WVC2 in Pmm2 by DFT-LDA -> density of states within about 0.4 eV of the Fermi level 0.635 states/eV per atom
B2 YZn by GGA-PBE -> density of states within about 0.4 eV of the Fermi level 0.918 states/eV per atom, Drude plasma energy (mean over directions) 4.164 eV, resistivity times mean free path, ρλ (mean over directions) 10.66 10⁻¹⁶ Ω m²
Si4Ge3Sn in P3m1, Al substituting for Si (next to 4 Si), 25% Al by rev-vdW-DF2 -> density of states within about 0.4 eV of the Fermi level 0.254 states/eV per atom
Ti3C2Ge in P63/mmc by DFT-LDA -> density of states within about 0.4 eV of the Fermi level 0.309 states/eV per atom
TaC in P6_3/mmc, #194, neutral vacancy on the C sublattice (V_C), simulation box of 32 atoms by GGA-PBE -> density of states within about 0.4 eV of the Fermi level 0.386 states/eV per atom
Si2CGe in P3m1, N substituting for C (site 1 of 2), 1 in 8 by GFN1-xTB (tight binding) -> density of states within about 0.4 eV of the Fermi level 0.146 states/eV per atom
ZrTiN2 in Pm, #6, Mo-for-Ti substitution (Mo_Ti) (site 1 of 3), 1 out of 6 by GGA-PBEsol -> density of states within about 0.4 eV of the Fermi level 0.402 states/eV per atom
Nb4S3Se2Te3 in Pm, #6 by DFT-LDA -> density of states within about 0.4 eV of the Fermi level 0.703 states/eV per atom
tetragonal Ru2Th in #141, Ba-on-Th substitution, doped with 25% barium and biaxially strained by +1% in the (001) plane by r2SCAN meta-GGA (remark: doubtful: the average over energy may be far from the value at the Fermi level itself, and can even change the other way) -> density of states within about 0.4 eV of the Fermi level 1.133 states/eV per atom
WVO4 in P2_1, #4 by GGA-PBEsol -> density of states within about 0.4 eV of the Fermi level 0.435 states/eV per atom
Fe3Pt4Ni5 in Pmmm, #47, Zn-for-Pt substitution (Zn_Pt) (site 1 of 2), 25% Zn doping by WC -> density of states within about 0.4 eV of the Fermi level 0.927 states/eV per atom, spin polarisation near the Fermi level -53.59 %, net spin moment of the cell 12.95 μB, largest spin moment on one atom 2.990 μB
rock-salt NiH by GGA-PBEsol -> density of states within about 0.4 eV of the Fermi level 0.547 states/eV per atom
Si5C in I-4m2, neutral C vacancy, 54-atom cell by GGA-PBEsol -> density of states within about 0.4 eV of the Fermi level 0.157 states/eV per atom
RuSn2 in I4/mcm by GGA-PBEsol -> density of states within about 0.4 eV of the Fermi level 0.634 states/eV per atom
AgCuIn4 in I422 by r2SCAN meta-GGA -> density of states within about 0.4 eV of the Fermi level 0.336 states/eV per atom
Zr2VN3 in P-3m1, neutral Zr-on-V antisite, 24-atom cell by WC (remark: doubtful) -> density of states within about 0.4 eV of the Fermi level 0.440 states/eV per atom
Mo2CuAl5 in P4/mmm, #123, vanadium-for-Mo substitution (next to 8 Al and 4 Cu), 12.5% V doping by GGA-PBEsol -> density of states within about 0.4 eV of the Fermi level 0.249 states/eV per atom
BeGePAs in R3m, #160, neutral vacancy on the As sublattice (V_As), simulation box of 28 atoms by PBE+D3(BJ) -> density of states within about 0.4 eV of the Fermi level 0.137 states/eV per atom
Ta3Si3C5 in Cm, #8 by revTPSS -> density of states within about 0.4 eV of the Fermi level 0.183 states/eV per atom
HfZr3CN3 in R3m, #160, Sc-for-Zr substitution (Sc_Zr) (site 2 of 3), 1 out of 12 by GGA-PBE -> density of states within about 0.4 eV of the Fermi level 0.288 states/eV per atom
Ta2WMoP4 in Cm, #8, neutral vacancy on the P sublattice (V_P) (next to 1 Mo, 2 Ta and 3 W), simulation box of 24 atoms by r2SCAN meta-GGA -> density of states within about 0.4 eV of the Fermi level 0.471 states/eV per atom
PdAu4Cu3Sn4 in C2/m, #12, neutral antisite Sn on the Cu sublattice (Sn_Cu) (site 1 of 3), simulation box of 36 atoms by DFT-LDA -> density of states within about 0.4 eV of the Fermi level 0.316 states/eV per atom
A15 Ti3Ir in Pm-3n by r2SCAN meta-GGA -> density of states within about 0.4 eV of the Fermi level 1.222 states/eV per atom
In2AsN in P-4m2, #115 by GGA-PBE (remark: doubtful) -> density of states within about 0.4 eV of the Fermi level 0.151 states/eV per atom
rock-salt VC by LAK -> density of states within about 0.4 eV of the Fermi level 0.541 states/eV per atom
TaNbP2 in Pmm2, Bi substituting for Ta, 1 in 8 by GGA-PBEsol -> density of states within about 0.4 eV of the Fermi level 0.348 states/eV per atom
B3N2P in P3m1, #156, neutral vacancy on the P sublattice (V_P), simulation box of 24 atoms by GGA-PBE -> density of states within about 0.4 eV of the Fermi level 0.136 states/eV per atom
Pt5HgP in P4/mmm, #123, Fe-for-Pt substitution (Fe_Pt) (12-fold site), 1 out of 20 by r2SCAN meta-GGA -> density of states within about 0.4 eV of the Fermi level 0.406 states/eV per atom, spin polarisation near the Fermi level -16.13 %, net spin moment of the cell 3.55 μB, largest spin moment on one atom 3.367 μB
NbWS2Se2 in P-6m2, #187, Cl-for-Se substitution (Cl_Se), 25% Cl doping by rev-vdW-DF2 (remark: doubtful) -> density of states within about 0.4 eV of the Fermi level 0.235 states/eV per atom
Al2NP in C222, #21, Se-for-P substitution (Se_P), ε_biaxial = +0.8%, strain plane (110) in the ordered-cell basis, doping level 1/8 by GGA-PBE -> density of states within about 0.4 eV of the Fermi level 0.061 states/eV per atom
AuMn in Pm-3m, #221, neutral antisite Mn on the Au sublattice (Mn_Au), simulation box of 32 atoms by r2SCAN meta-GGA -> density of states within about 0.4 eV of the Fermi level 0.486 states/eV per atom, spin polarisation near the Fermi level -8.57 %, net spin moment of the cell 4.416 μB, largest spin moment on one atom 4.109 μB
WCrGe2Si2 in Amm2, #38, Ga-for-Si substitution (Ga_Si) (next to 3 Cr, 5 Ge and 2 W), 1 out of 12 by GGA-PBE -> density of states within about 0.4 eV of the Fermi level 0.273 states/eV per atom